DFT results

Ru3Si (Fm-3m, No. 225) was studied in vdW-DF2, where its net magnetization equals 0.4 μB/atom.

PbMnGd (P6_3/mmc, No. 194) was studied in PBE (remark: not the ground state), where its net magnetization equals 3.5 μB/atom.

Within WC, NiMnInAl (P4/mmm, No. 123) (under biaxial strain of +1% in the (001) plane) is found to have a net magnetization of 0.7 μB/atom.

Within PBE+D3(BJ), YMoSe3 (P3m1) (+1.5% uniaxial strain along [11-20]) is found to have a net magnetization of 0.3 μB/atom.

SnCu2GeO6 (R3, No. 146) was studied in PBEsol, where its net magnetization equals 0.2 μB/atom.

Within PBEsol, Ni7Fe (Fm-3m, No. 225) is found to have a net magnetization of 0.9 μB/atom.

Within PBE+U, NaHg2NiF7 (Imma) is found to have a net magnetization of 0.0 μB/atom.

Fe (iron) (I4/mmm, No. 139) (under biaxial strain of +0.8% in the (001) plane) was studied in LDA, where its net magnetization equals 0.0 μB/atom. Experimentally, Fe (bct, I4/mmm) has a saturation moment per atom of 2.2 μB (40 K, 0.8 nm film on MgO(001), Au capped, polarised neutron reflection).

Within PBE+U, CrCuO3 (Cc, No. 9) is found to have a net magnetization of 0.6 μB/atom.

Within r2SCAN, FeRuBi2O6 (C2/m, No. 12) is found to have a net magnetization of 0.6 μB/atom.

BaSrNiWO6 (F-43m) (+1.6% uniaxial strain along [001], other dimensions held) was studied in PBEsol, where its net magnetization equals 0.2 μB/atom.

Within WC, NiAs2O6 (P-31m, No. 162) is found to have a net magnetization of 0.2 μB/atom.

Within PBE, CrTiZr2N4 (P2/m, No. 10) is found to have a net magnetization of 0.0 μB/atom.

Co2Mn2N (P4/mmm, No. 123) was studied in r2SCAN, where its net magnetization equals 1.9 μB/atom.

Within LDA, Ni6FeMn (P4/mmm, No. 123) (under uniaxial strain of +3% in the [001] direction) is found to have a net magnetization of 1.1 μB/atom.

Mn2Ta2O7 (Fd-3m) was studied in HSE06 (remark: not the ground state), where its net magnetization equals 0.9 μB/atom.

Fe3AsO7 (R3m) (spins ferromagnetic) was studied in PBE, where its net magnetization equals 1.4 μB/atom.

Within PBE+U, AgFeF4 (Cmmm) (-0.5% uniaxial strain along [100]) is found to have a net magnetization of 0.0 μB/atom.

A sheet of TiPS4 was studied in LDA, where its net magnetization equals 0.1 μB/atom.

Al3TiN4 (P-43m, No. 215) was studied in WC, where its net magnetization equals 0.0 μB/atom.

Within PBE, Zr4Fe4Ge7 (Fmmm, No. 69) is found to have a net magnetization of 0.2 μB/atom.

TiFe3O6 (R3) (+2% biaxial strain in the (0001) plane) was studied in PBE+U, where its net magnetization equals 0.4 μB/atom.

Within MS2, AlNi2O4 (Fd-3m, No. 227) is found to have a net magnetization of 0.4 μB/atom.

FeAg3Li2F8 (R-3m, No. 166) was studied in r2SCAN, where its net magnetization equals 0.4 μB/atom.

Within PBE+U, AgSbCrO4 (Imma, No. 74) is found to have a net magnetization of 0.0 μB/atom.

Cu3Ni4Co3 (P3m1, No. 156) was studied in PBEsol, where its net magnetization equals 0.7 μB/atom.

Cu2CoSnSe4 (I-42m) was studied in PBEsol, where its net magnetization equals 0.3 μB/atom.

Within PBE, Zn2CuO3 (C2, No. 5) is found to have a net magnetization of 0.0 μB/atom.

Within PW91, Ag3Co (Pmm2, No. 25) (under uniaxial strain of +3% in the [100] direction) is found to have a net magnetization of 0.4 μB/atom.

Al3Co4 (R-3m) (on the lattice of Fe3Co4) was studied in PBEsol, where its net magnetization equals 0.1 μB/atom.

Within PBE+D3(BJ), SbVCl4I4 (Pmmm, No. 47) is found to have a net magnetization of 0.1 μB/atom.

double perovskite RuLa2LiO6 (under biaxial strain of -2.25% in the (010) plane) was studied in HSE06@PBE, where its net magnetization equals 0.3 μB/atom.